First-principles data

We ran EAM (force field) on fluorite-type Al2Cu (Fm-3m) (+3% biaxial strain in the (001) plane, other dimensions held) and found that its min. optical phonon freq. at Γ (imag. as negative) is 192.0 1/cm.

When ordered KBr0.5I0.5 (P4/mmm, No. 123) is calculated with GGA-PBE, the Voigt–Reuss–Hill shear modulus is 5.13 GPa, the modulus of elasticity (Hill average) is 13.69 GPa, the C11 is 35.23 GPa, the C12 is 2.84 GPa and the C13 is 3.32 GPa.

When Mn2Ta2O7 (manganese tantalum oxide) (Fd-3m, No. 227) (+1.6% biaxial strain in the (001) plane) is calculated with GGA-PBE (remark: not the ground state), the crystal density is 6.862 g/cm^3, the avg. NN distance r_NN is 2.056 Å, the shortest center-to-vertex distance in the Mn coordination polyhedron is 2.256 Å, the maximum first-shell Mn–neighbour separation r_max is 2.256 Å and the out-of-plane strain normal to (001) is -1.057 %.

When Al3B5N8 (Pmm2) (at 4.5 GPa) is calculated with PBE0@PBE, the calculated smallest direct gap is 5.081 eV.

When ordered Sn0.75Si0.25O2 (P2/m, No. 10) (at 10 GPa) is calculated with r²SCAN, the lattice constant a is 4.522 Å, the unit-cell edge length b is 3.063 Å, the lattice parameter c is 9.167 Å, the crystal density is 6.701 g/cm^3, the avg. NN distance r_NN is 1.919 Å and the shortest center-to-vertex distance in the Si coordination polyhedron is 1.710 Å.

We ran GGA-PBE on InAlO3 (indium aluminum oxide) (P63/mmc, No. 194) (at 6 GPa) and found that its dilatation ΔV/V is -3.027 %.

When YLuV2O8 (yttrium lutetium vanadium oxide) (I-4m2, No. 119) is calculated with GGA-PBE, the lattice constant a is 7.099 Å, the lattice parameter c is 6.268 Å, the crystal density is 5.192 g/cm^3, the avg. NN distance r_NN is 1.810 Å, the shortest center-to-vertex distance in the O coordination polyhedron is 1.714 Å and the maximum first-shell O–neighbour separation r_max is 1.718 Å.

We ran GGA-PBEsol on the Mg-Ag compound MgAg2 (P63/mmc, No. 194) and found that its DOS within ~0.4 eV of E_F is 0.385 states/eV per atom.

When CrNbO4 (I-4m2) (+1% biaxial strain in the (001) plane) is calculated with r²SCAN, the atomic volume is 12 Å³/atom.

We ran GGA-PBEsol on the Mo-Cu compound MoCu5 (R-3c, No. 167) (+1.5% biaxial strain in the (0001) plane) and found that its DOS within ~0.4 eV of E_F is 0.786 states/eV per atom, its energy difference ΔE with respect to the unstrained lattice is 6.321 meV per atom and its average in-plane stress (σ_xx + σ_yy)/2 (tensile > 0) is 4.894 GPa.

We ran GGA-PBEsol on ordered Ta0.6Nb0.4C (R-3m, No. 166) (+1% biaxial strain in the (0001) plane) and found that its DOS within ~0.2 eV of E_F is 0.346 states/eV per atom, its energy difference ΔE with respect to the unstrained lattice is 4.257 meV per atom and its average in-plane stress (σ_xx + σ_yy)/2 (tensile > 0) is 6.172 GPa.

When ScInO3 (scandium indium oxide) (P63/mmc, No. 194) is calculated with DFT-LDA, the atomic volume is 12 Å³/atom.

When ordered TiSi0.5Ge0.5 (Immm, No. 71) is calculated with r²SCAN+rVV10, the calculated energy gap is 0.0 eV.

We ran HSE06@PBE on niningerite (magnesium monosulfide) (+1.5% biaxial strain in the (001) plane) and found that its calculated energy gap is 3.7 eV.

We ran GGA-PBEsol on open-framework elemental silicon (Si24) and found that its average electron effective mass is 0.30 m0. As measured, Si (phase not stated) has an electron mass of 0.19 m_e (lowest value of the anisotropic mass).

We ran PET-OMat-S (machine-learned potential) on the Ru-Ni-Cu-Al compound RuNi3Cu2Al4 (P3m1, No. 156) and found that its formation energy from the elements is -0.3 eV per atom.